When the reaction O-H* + Hf(MeCp)2Me2 → O-Hf(MeCp)Me2* + MeCpH (Hf(MeCp)2Me2 = dimethylbis(methylcyclopentadienyl)hafnium) on hydroxylated monoclinic ZrO2(-111), with 4.5 bridging OH per nm² (1.33 nm² cell) is calculated with ωB97M-V//r2SCAN+rVV10 (remark: not checked against measurements), the reaction energy to the adsorbed products, relative to the separated reactants is -1.40 eV, the overall reaction energy, separated reactants to separated products is -0.56 eV, the E(separated products) − E(separated reactants), with the surface annealed is -1.08 eV and the gaseous product desorption energy is 0.84 eV.

When the dissociation of Al(acac)(CH3)* into Al(CH3)* and acac* on Al/Rh-terminated RhAl(110) (acac: acetylacetonate) is calculated with RPBE//rev-vdW-DF2 (remark: this method puts whole depositions too far uphill), the energy of reaction with all species adsorbed separately is 0.60 eV.

When the reaction Si(CH3)(OC(CH3)(CHC(CH3)(O)))* → acac* + SiCH3* on Co(0001) (acac: acetylacetonate) is calculated with optB88-vdW//rev-vdW-DF2 (remark: not checked against measurements), the energy of reaction with all species adsorbed separately is 0.18 eV.

We ran r2SCAN+rVV10//rev-vdW-DF2 on H2* + O* → OH* + H* on Mo(110) (10.7 O/nm² precoverage) (simulation cell of 1.12 nm² in the surface plane) (remark: not checked against measurements; the layer rearranges into a lower form than its reference; the layer has a lower arrangement that the search missed) and found that its energy of reaction with all species adsorbed separately is -0.23 eV.

When the reaction IiPr → C9H15N2* + H* (by C-H scission; IiPr = 1,3-diisopropylimidazol-2-ylidene) on clean Ru(0001) (lateral cell area: 1.01 nm²) is calculated with r2SCAN+rVV10 (remark: not checked against measurements), the E(adsorbed products) − E(separated reactants), with the surface annealed is -3.47 eV.

When the reaction Ti(N(CH3)2)2Cl* → Ti(N(CH3)2)2* + Cl* on Al-terminated Al3Ti(110) is calculated with optB88-vdW//rev-vdW-DF2 (remark: this method puts whole depositions too far uphill), the energy of reaction with all species adsorbed separately is 0.45 eV.

When the H-transfer step from adsorbed C2H6 to the Ir(111) surface, C2H6* → C2H5* + H* is calculated with rev-vdW-DF2 (remark: not checked against measurements), the energy of reaction with all species adsorbed separately is -0.17 eV.

We ran HSE06-D3(BJ)//r2SCAN+rVV10 on the reaction Ru(tmm)(CO)3 → Ru(tmm)(CO)2* + CO (Ru(tmm)(CO)3 = tricarbonyl(trimethylenemethane)ruthenium) at a full inhibitor layer of butyltrihydroxysilane (bound by Si(nBu)(OH)3 → SiC4H11O3* + H*; 2.8 per nm²) on methylated amorphous SiO2 with 2.8 × 10¹⁴ Si-CH3/cm² and 1.4 × 10¹⁴ OH/cm² (SiOCH model) (lateral cell area: 1.45 nm²) (remark: not checked against measurements; a surface atom is drawn up, over an unknown barrier; one patch of a glass that a learned potential made; the slab may have a lower form) and found that its reaction energy to the adsorbed products, relative to the separated reactants is 1.38 eV and its overall reaction energy, separated reactants to separated products is 1.39 eV.

When the etch step (*Si)2(*SiCl)Si• + FNO(g) → (*Si)2(*SiCl)SiF + NO(g) (the dangling bond taking F from FNO) on Cl-terminated Si(100)-(2×1) (one Cl per dimer atom) (periodic slab with a lateral area of 1.18 nm²) is calculated with HSE06-D3(BJ)//r2SCAN+rVV10 with a ωB97M-V cluster correction (remark: not checked against measurements), the overall reaction energy (isolated reactants to isolated products) is -3.17 eV.

When the elementary step Mo(NH)Br2* → Mo(HBr)NBr* on β-Mo2N(001) with Mo/N termination is calculated with optB88-vdW//rev-vdW-DF2 (remark: this method puts whole depositions too far uphill), the energy of reaction with all species adsorbed separately is 1.77 eV.

When the H-transfer step from adsorbed CCHCHC to the W(110) surface, CCHCHC* → CCHCC* + H* is calculated with optB88-vdW//rev-vdW-DF2 (remark: not checked against measurements), the energy of reaction with all species adsorbed separately is 0.05 eV.

When the reaction CH3NC(CH2)N* → CH2NC(CH2)N* + H* on Si-terminated NiSi2(111) is calculated with RPBE//rev-vdW-DF2 (remark: not checked against measurements), the energy of reaction with all species adsorbed separately is 0.57 eV.

When the reaction Cl* + H* → HCl(g) (recombinative desorption; both atoms leave one Ge atom) with both atoms from the first of two neighbouring top atoms that aren't dimerised (GeH-Cl and GeH-H) on otherwise H-covered Si(001)-2×1, with its top three layers of Ge (2.36 nm² slab cell) is calculated with r2SCAN+rVV10 (remark: not checked against measurements), the energy change of reaction, final state = separated products is 1.41 eV, the reaction energy with products still adsorbed is 1.20 eV and the ΔE_des of the gaseous product is 0.21 eV.

When SiCl3OCH(CH3)2(a) → CH3CH(CH3)O(a) + SiCl3(a) on the Si-terminated (111) surface of TiSi2 with the C54 structure is calculated with RPBE//rev-vdW-DF2 (remark: not checked against measurements), the energy of reaction with all species adsorbed separately is 0.11 eV.

We ran r2SCAN+rVV10 on the reaction Si-O + H2 → Si-H + H-O of one molecule with one Si-O bond in amorphous fluorinated silicon oxide (SiOF) with 7 at.% fluorine (simulation cell Si36F8O68) (one reaction site chosen for its low-lying saddle point, scissile bond 1.62 Å, target Si with a first shell of 1 F and 3 O, leaving O shared by 2 Si at an angle of 135°) (remark: this method missed its lab check on reaction energies; the glass is a bond-switching model) and found that its energy of reaction from the separated gas molecule and glass, negative when energetically favored is 0.78 eV.

When the surface step Ta(CH3)I4* + H* ⟶ TaI4* + CH4* on Al3Ta(110) terminated by Al is calculated with RPBE//rev-vdW-DF2 (remark: this method puts whole depositions too far uphill), the energy of reaction with all species adsorbed separately is -1.71 eV.